- Nb$_3$WMo$_6$ in P2$_1$/m: r2SCAN Mo–Mo nearest-neighbor distance 2.71 angstrom, first-neighbor distance r(Nb–Mo) 2.73 angstrom, first-neighbor distance r(W–Mo) 2.73 angstrom
- Mg$_4$Ir$_2$GeSi in P-6m2: r2SCAN first-neighbor distance r(Ir–Ge) 2.44 angstrom, first-neighbor distance r(Ir–Si) 2.44 angstrom, first-neighbor distance r(Mg–Ir) 2.84 angstrom, Mg–Mg nearest-neighbor distance 2.84 angstrom
- Ba(BrO3)2 in Fdd2: r2SCAN first-neighbor distance r(Br–O) 1.65 angstrom, first-neighbor distance r(Ba–O) 2.72 angstrom
- La$_2$MgIr$_4$P$_3$ in P-4m2: r2SCAN first-neighbor distance r(Ir–P) 2.31 angstrom, first-neighbor distance r(Mg–Ir) 2.61 angstrom, first-neighbor distance r(La–Ir) 3.06 angstrom
- Sc$_4$Rh$_5$Ga in P4/mmm: r2SCAN first-neighbor distance r(Rh–Ga) 2.66 angstrom, first-neighbor distance r(Sc–Rh) 2.76 angstrom
- V$_5$Mn$_4$Ga in P4/mmm: r2SCAN first-neighbor distance r(V–Mn) 2.56 angstrom, first-neighbor distance r(V–Ga) 2.67 angstrom
- Li$_4$PoO$_4$ in Cmcm: r2SCAN first-neighbor distance r(Li–O) 1.90 angstrom, first-neighbor distance r(Po–O) 2.04 angstrom
- Ba$_2$Cu$_2$Zn$_3$ in C2/m: r2SCAN first-neighbor distance r(Cu–Zn) 2.49 angstrom, first-neighbor distance r(Ba–Cu) 3.20 angstrom
- PdPt$_5$Se$_{12}$ in C2/m: r²SCAN+rVV10 first-neighbor distance r(Pd–Se) 2.51 angstrom, first-neighbor distance r(Pt–Se) 2.51 angstrom
- α-MnTe: r2SCAN first-neighbor distance r(Mn–Te) 2.90 angstrom
- HfTiPd$_2$Cu$_2$In$_2$ in P-4m2: r2SCAN first-neighbor distance r(Cu–In) 2.73 angstrom, first-neighbor distance r(Ti–Cu) 2.73 angstrom, first-neighbor distance r(Pd–In) 2.74 angstrom, first-neighbor distance r(Ti–Pd) 2.74 angstrom, first-neighbor distance r(Hf–Pd) 2.79 angstrom
- Ca$_2$Pd$_4$AuSb$_3$ in P-4m2: r2SCAN first-neighbor distance r(Pd–Sb) 2.54 angstrom, first-neighbor distance r(Pd–Au) 2.69 angstrom, first-neighbor distance r(Ca–Pd) 3.36 angstrom
- CaHfCl$_6$ in P-31c: r²SCAN+rVV10 first-neighbor distance r(Hf–Cl) 2.46 angstrom, first-neighbor distance r(Ca–Cl) 2.72 angstrom
- MgTa$_2$Rh$_3$ in P4/mmm: r2SCAN first-neighbor distance r(Ta–Rh) 2.68 angstrom, first-neighbor distance r(Mg–Rh) 2.73 angstrom
- CaZn2Ga in Amm2: r2SCAN Zn–Zn nearest-neighbor distance 2.53 angstrom, Ga–Ga nearest-neighbor distance 2.60 angstrom, first-neighbor distance r(Ca–Zn) 3.02 angstrom
- Ca2EuI6 in C2/m: r²SCAN+rVV10 first-neighbor distance r(Ca–I) 3.13 angstrom, first-neighbor distance r(Eu–I) 3.22 angstrom
- NbRhIn in Immm: r2SCAN Nb–Nb nearest-neighbor distance 2.56 angstrom, first-neighbor distance r(Rh–In) 2.66 angstrom
- RbPbScF$_6$ in Imma: r2SCAN first-neighbor distance r(Sc–F) 1.99 angstrom, first-neighbor distance r(Pb–F) 2.39 angstrom, first-neighbor distance r(Rb–F) 2.96 angstrom
- BaNpTaO$_6$ in P-31c: r2SCAN first-neighbor distance r(Ta–O) 2.00 angstrom, first-neighbor distance r(Np–O) 2.14 angstrom, first-neighbor distance r(Ba–O) 2.73 angstrom
- Na$_3$MnF$_7$ in Cm: r²SCAN+U first-neighbor distance r(Mn–F) 1.81 angstrom, first-neighbor distance r(Na–F) 2.08 angstrom
- LiAlSbS4 in Imma: r2SCAN first-neighbor distance r(Li–S) 2.40 angstrom, first-neighbor distance r(Al–S) 2.43 angstrom, first-neighbor distance r(Sb–S) 2.62 angstrom
- MgIr$_3$B$_4$ in Cmcm: r2SCAN B–B nearest-neighbor distance 2.09 angstrom, first-neighbor distance r(Ir–B) 2.12 angstrom, first-neighbor distance r(Mg–B) 2.60 angstrom
- Cu$_2$O(SO$_4$) in Pnnm: r2SCAN first-neighbor distance r(S–O) 1.46 angstrom, first-neighbor distance r(Cu–O) 1.81 angstrom
- Ti$_2$Co$_3$Zn$_2$ in R-3m: r2SCAN first-neighbor distance r(Co–Zn) 2.39 angstrom, first-neighbor distance r(Ti–Co) 2.42 angstrom